- hafnium molybdenum silicide (HfMoSi) (space group Pnma): DFT (r2SCAN) bulk modulus 197 GPa